Calculated properties

PBEsol gives Ni4Pt3Fe2Mn3 [Pm] (remark: not the ground state; doubtful) an energy of mixing from Fe5Pt3Ni4 and Mn5Pt3Ni4 in the Pm structure of 3.667 meV/atom.